Computed values

| crystal | space group | method | volume [Å³/atom] |
|---|---|---|---|
| barium dysprosium gold selenide BaDyAuSe₃ | Cmcm | r2SCAN+rVV10 | 26.3 |
| GaSeCl | P3m1 | HSE06+D3 | 25.3 |